{"formula": "Cs2RbMoBr6", "sg": "Fm-3m", "xc": "r2SCAN+U+rVV10", "spacing between the uppermost valence band and the next one of like spin [eV]": 0.05}
{"formula": "Sr15Pd5O24", "sg": "C2", "xc": "DFT (r2SCAN)", "spacing between the uppermost valence band and the next one of like spin [eV]": 0.02}
{"formula": "ZrMoO4", "sg": "C2/m", "xc": "r2SCAN+U", "spacing between the uppermost valence band and the next one of like spin [eV]": 0.18}
{"formula": "CdGeIrO6", "sg": "P-31c", "xc": "DFT (r2SCAN)", "spacing between the uppermost valence band and the next one of like spin [eV]": 0.00}
{"formula": "CuPtTeO6", "sg": "C2/c", "xc": "DFT (r2SCAN)", "spacing between the uppermost valence band and the next one of like spin [eV]": 0.00}
{"formula": "A-site ordered spinel LiInCr4O8", "xc": "r2SCAN+U", "spacing between the uppermost valence band and the next one of like spin [eV]": 0.00}
{"formula": "GdLuCu2O2S2", "sg": "P4mm", "xc": "DFT (r2SCAN)", "spacing between the uppermost valence band and the next one of like spin [eV]": 0.00}
{"formula": "PbOsF7", "sg": "P-1", "xc": "r2SCAN+rVV10", "spacing between the uppermost valence band and the next one of like spin [eV]": 0.00}
{"formula": "Mn2PdCl8", "sg": "C2/m", "xc": "r2SCAN+U+rVV10", "spacing between the uppermost valence band and the next one of like spin [eV]": 0.00}
{"formula": "Ca2TiVO6", "sg": "C2/m", "xc": "r2SCAN+U", "spacing between the uppermost valence band and the next one of like spin [eV]": 1.29}
{"formula": "CuC2O2N2H10Cl2", "sg": "P-1", "xc": "r2SCAN+rVV10", "spacing between the uppermost valence band and the next one of like spin [eV]": 0.02}
{"formula": "Ag2CrO5", "sg": "C2/c", "xc": "DFT (r2SCAN)", "spacing between the uppermost valence band and the next one of like spin [eV]": 0.27}
{"formula": "CsTlFe2Br8", "sg": "P-1", "xc": "r2SCAN+U+rVV10", "spacing between the uppermost valence band and the next one of like spin [eV]": 0.01}
{"formula": "Rb3Li2VF9", "sg": "C2/m", "xc": "r2SCAN+U", "spacing between the uppermost valence band and the next one of like spin [eV]": 1.10, "energy separation between the spin-up and spin-down valence-band maxima [eV]": 1.18}
{"formula": "chromic fluoride (CrF3)", "sg": "R-3c", "xc": "r2SCAN+U", "spacing between the uppermost valence band and the next one of like spin [eV]": 0.00}
{"formula": "Li3Pb2NpS6", "sg": "C2/m", "xc": "DFT (r2SCAN)", "spacing between the uppermost valence band and the next one of like spin [eV]": 0.20}
{"formula": "Ag6RuF12", "sg": "R-3", "xc": "DFT (r2SCAN)", "spacing between the uppermost valence band and the next one of like spin [eV]": 0.00}
{"formula": "Cu2AsPO7", "sg": "Cm", "xc": "DFT (r2SCAN)", "spacing between the uppermost valence band and the next one of like spin [eV]": 0.21}
{"formula": "Pb2Mn(BO3)2", "sg": "C2/m", "xc": "r2SCAN+U", "spacing between the uppermost valence band and the next one of like spin [eV]": 0.38}
{"formula": "KFeGe2O6", "sg": "C2/c", "xc": "r2SCAN+U", "spacing between the uppermost valence band and the next one of like spin [eV]": 0.00}
{"formula": "ZnMnIn2F6", "sg": "Fm-3m", "xc": "r2SCAN+U", "spacing between the uppermost valence band and the next one of like spin [eV]": 0.00}
{"formula": "TlMn(CO3)2", "sg": "P-1", "xc": "r2SCAN+U", "spacing between the uppermost valence band and the next one of like spin [eV]": 0.45}
{"formula": "Cs2Na2IrO4", "sg": "C2/m", "xc": "DFT (r2SCAN)", "spacing between the uppermost valence band and the next one of like spin [eV]": 0.24}
{"formula": "Cs2ZnCrS4", "sg": "Fddd", "xc": "r2SCAN+rVV10", "spacing between the uppermost valence band and the next one of like spin [eV]": 0.00}
{"formula": "SrV2O4", "sg": "Pmmn", "xc": "r2SCAN+U", "spacing between the uppermost valence band and the next one of like spin [eV]": 0.05}
{"formula": "Na2MnSnI6", "sg": "R3", "xc": "r2SCAN+U+rVV10", "spacing between the uppermost valence band and the next one of like spin [eV]": 0.10}
{"formula": "CaRhF6", "sg": "P312", "xc": "DFT (r2SCAN)", "spacing between the uppermost valence band and the next one of like spin [eV]": 0.00}
{"formula": "TlZnMoF6", "sg": "Imma", "xc": "r2SCAN+U", "spacing between the uppermost valence band and the next one of like spin [eV]": 0.00}
{"formula": "MoOSeCl7", "sg": "P-1", "xc": "r2SCAN+U+rVV10", "spacing between the uppermost valence band and the next one of like spin [eV]": 0.48}
{"formula": "β-Na2CuP2O7", "xc": "DFT (r2SCAN)", "spacing between the uppermost valence band and the next one of like spin [eV]": 0.30}
{"formula": "CsFe(SeO4)2", "sg": "P-3m1", "xc": "r2SCAN+U", "spacing between the uppermost valence band and the next one of like spin [eV]": 0.00}
{"formula": "Li4VTe3O12", "sg": "P2", "xc": "DFT (r2SCAN)", "spacing between the uppermost valence band and the next one of like spin [eV]": 0.42}